| Crystal | Symmetry | Case | Functional | Result | observed |
|---|---|---|---|---|---|
| CrRu2 | C2/m | 99Ru Mössbauer spectrum | DFT (r2SCAN) | mean isomer shift against Ru metal 0.07 mm/s | - |
| VCu<sub>3</sub>O<sub>6</sub> | Cmc2<sub>1</sub> | - | DFT (r2SCAN) | net moment 0.00 μB/atom | - |
| Mo<sub>6</sub>V<sub>5</sub>Ta | Immm | - | DFT (r2SCAN) | interband ε2 (0.5 eV) 62; interband ε2 (0.75 eV) 37; interband ε2 (1 eV) 29; interband ε2 (1.25 eV) 28; interband ε2 (1.5 eV) 29; interband ε2 (2 eV) 27 | - |
| Mg<sub>6</sub>Sc<sub>5</sub>Y | Immm | - | DFT (r2SCAN) | volume 24.0 Å³/atom | - |
| Li<sub>2</sub>KBO<sub>3</sub> | Pnma | - | DFT (r2SCAN) | elastic constant (C44) 20.9 GPa; elastic constant (C55) 38.4 GPa; elastic constant (C66) 22.0 GPa | - |
| Zn<sub>7</sub>Co<sub>5</sub>Mg | Imm2 | - | DFT (r2SCAN) | elastic constant (C11) 228 GPa; elastic constant (C12) 82.8 GPa; elastic constant (C13) 51.7 GPa; elastic constant (C22) 232 GPa; elastic constant (C23) 44.1 GPa; elastic constant (C33) 234 GPa | - |
| rhombohedral silver tantalate | R3c | - | DFT (r2SCAN) | energy above hull 0.0 meV/atom; cohesive energy 6.10 eV/atom; density 9.23 g/cm³; formation energy with spin-orbit coupling -2.226 eV/atom | AgTaO3 (perovskite type): density 9.244 g/cm³ (X-ray cell volume) |
| Ca2In5Bi5 | C2/m | - | r2SCAN+rVV10 | nearest neighbours (In–Bi) 2.95 Å; nearest neighbours (In–In) 2.99 Å; nearest neighbours (Ca–In) 3.24 Å | - |